At the OFR2 level, a Fe-for-Pd substitution (Fe_Pd) in PtPd6Ag (Fm-3m, no. 225) (1-in-24 replacement) (remark: doubtful: it includes the strain energy of another functional's geometry) shows a substitution energy E_sub of -0.4 eV.
According to SevenNet-l3i5 (machine-learned potential), Pb substituting for Ga in TaPt9Ga2 (P4/mmm) (1 in 8) has a substitution energy E_sub of 1.3 eV.
According to r²SCAN+SOC, Zn substituting for Ga (next to 4 Cu, 4 Ga and 2 Pd) in Pd2Cu3Ga8 (Cmmm) (1 in 16) (remark: doubtful: it includes the strain energy of another functional's geometry) has a substitution energy E_sub of 0.0 eV.
At the DFT (PBEsol) level, a Ru-for-Co substitution (Ru_Co) in Nb2CoNi3 (P63/mmc, no. 194) (1-in-6 replacement) shows a substitution energy E_sub of 0.1 eV.
At the vdW-DF level, a Li-for-Cd substitution (Li_Cd) in NaTlCdTe2 (C2/m, no. 12) (1-in-6 replacement) (remark: doubtful: it includes the strain energy of another functional's geometry) shows a substitution energy E_sub of -0.3 eV.
According to r2SCAN meta-GGA, a Sb-for-Ta substitution (Sb_Ta) in Ta2N (P-31m, no. 162) (1-in-18 replacement) has a substitution energy E_sub of 4.4 eV.
At the PET-OMAD-S (machine-learned potential) level, As substituting for Se in Cu2HfS2Se (P-1) (1 in 4) shows a substitution energy E_sub of 1.1 eV.
According to r2SCAN meta-GGA, a Hg-for-Ga substitution (Hg_Ga) (10-fold site) in ScPdGa4 (P21/m, no. 11) (1-in-16 replacement) has a substitution energy E_sub of 0.5 eV.
According to rVV10, a S-for-Br substitution (S_Br) (site 1 of 3) in ZrIBr2 (Amm2, no. 38) (1-in-16 replacement) has a substitution energy E_sub of -0.1 eV.
According to DFT (PBEsol), a Ga-for-Cu substitution (Ga_Cu) in FrCuF3 (I4/mcm, no. 140) (1-in-6 replacement) has a substitution energy E_sub of -3.5 eV.
According to HSE06 hybrid DFT, Na substituting for Zr in Zr2InN (P63/mmc) (1 in 16) has a substitution energy E_sub of 2.3 eV.
According to DFT (PBEsol), a Bi-for-Sn substitution (Bi_Sn) in Sr2Rh3Sn (R-3m, no. 166) (1-in-4 replacement) has a substitution energy E_sub of 0.6 eV.
According to DFT (PBEsol), Si substituting for Au in β-Ti3Au (Pm-3n) (1 in 8) has a substitution energy E_sub of -0.5 eV.
At the r²SCAN+D3(BJ) level, a Bi-for-Sb substitution (Bi_Sb) (site 1 of 3) in ordered AlAs0.5Sb0.5 (Cm, no. 8) (1-in-8 replacement) (remark: doubtful: it includes the strain energy of another functional's geometry) shows a substitution energy E_sub of 0.6 eV.
At the AM05 level, Pt substituting for Ge in α-quartz GeO2 (P3121) (1 in 9) (remark: doubtful: it includes the strain energy of another functional's geometry) shows a substitution energy E_sub of 6.4 eV.
At the r²SCAN+rVV10 level, a Pd-for-Ge substitution (Pd_Ge) in Hf3Ge2 (P4/mbm, no. 127) (1-in-12 replacement) (remark: doubtful: it includes the strain energy of another functional's geometry) shows a substitution energy E_sub of 1.2 eV.